K2Te3O7 [P-1, #2] / r2SCAN / net spin moment 0.00 μB/atom
Ca2Pd3O8 [C2/m, #12] / r2SCAN+rVV10 / net spin moment 0.00 μB/atom